kutnohorite CaMnC2O6
functional: HSE06
largest spin moment on one atom: 4.495 μB

BaSrMg4Ag6 (space group P6/mmm), (10-10) in-plane biaxial strain of +4.5%, no out-of-plane cell relaxation
functional: r2SCAN
remark: doubtful
energy relative to the unstrained cell: 30.65 meV/atom